Computed values

AlRbPBr [Cc]
functional: PBE+D3(BJ)
cell volume per atom: 31.0 Å3/atom